r2SCAN predicts that the (111) cubic aluminum antimonide AlSb surface (space group F-43m, no. 216) (stepped cleavage, slab 21.4 Å thick, in-plane lattice vectors of 8.73 and 8.73 Å at 60° to each other) (remark: the clean faces are a reconstruction, which may need heat to form; may depend on the slab's thickness; may be a surface state) has a depth of the highest occupied level below the vacuum level, smaller of 2 distinct values of 4.42 eV and an ionization potential, higher of its 2 distinct values of 4.71 eV.

r2SCAN predicts that the (100) tetragonal zirconium oxide ZrO2 surface (space group P42/nmc, no. 137) (tetragonal structure, 18.0 Å slab, relaxed in the 1×1 cell, cut between atomic planes 1.80 Å apart, with Zr and O outermost on both sides) (remark: may depend on the slab's thickness; may be a surface state) has an E_vac − E_HOMO of 5.85 eV.

r2SCAN predicts that the (0001) hexagonal beryllium oxide BeO surface (space group P63mc, no. 186) (wurtzite, 21.9 Å slab cut with steps, surface cell a = 5.39 Å, b = 5.39 Å, angle 60°) (remark: may depend on the slab's thickness; may be a surface state) has a depth of the highest occupied level below the vacuum level, smaller of 2 distinct values of 4.44 eV and an ionization potential, higher of its 2 distinct values of 6.32 eV.

r2SCAN predicts that the (101) surface of TiO2 (space group I41/amd) (anatase structure, 17.6 Å slab, relaxed in the 1×1 cell, cut between atomic planes 1.18 Å apart, with O outermost on both sides) (remark: may depend on the slab's thickness; may be a surface state) has an E_vac − E_HOMO of 7.64 eV.